Calculated properties

| Crystal | Case | Theory | Remark | Segregation energy from the same sort of site in bulk NiAl (negative if bound) (most stable site) [eV] |
|---|---|---|---|---|
| Ti-on-Al substitutional defect at a CsCl-type NiAl Σ5 (210)[001] symmetric tilt CSL boundary | areal solute density 1.36 atoms/nm² | RPBE | not checked against measurements | -0.56 |